| Crystal | Space group | Case | Theory | Formation energy [eV] |
|---|---|---|---|---|
| AcN2 | C2/c | neutral N vacancy, N-rich | r²SCAN | 0.2 |